Simulation summary

According to r2SCAN meta-GGA, a (100) slab of Hg₂SeTe (P4̄m2, no. 115) (20.2 Å slab) has an electron affinity of 5.01 eV.

According to mBEEF, a (112̄0) slab of NaLiTa₂S₄ (P3̄m1, no. 164) (8.3 Å slab) has an electron affinity of 3.61 eV.

According to vdW-DF-cx, the (100) surface of GaAl4PAs4 (Imm2) (8.0 Å film) has an electron affinity of 4.23 eV.

At the r2SCAN+D3(BJ)-ATM+SOC level, a (100) slab of Rb₅H₃Cl₂ (C2/m, no. 12) (6.2 Å slab) shows an electron affinity of 0.94 eV.

According to r2SCAN+rVV10, a 2D sheet of 14H polytype of PbI₂ (3 monolayers) has an electron affinity of 3.75 eV.

According to r2SCAN meta-GGA, a (110) slab of Ta₂SnO₆ (C2/m, no. 12) (10.6 Å slab) has an electron affinity of 4.32 eV.

According to DFT-LDA, a (001) slab of Al₂Ge₂O₇ (C2/c, no. 15) (13.7 Å slab) has an electron affinity of 4.72 eV.

At the r2SCAN+rVV10 level, a (001) slab of FeSeS (P2₁3, no. 198) (5.5 Å slab) shows an electron affinity of 4.30 eV.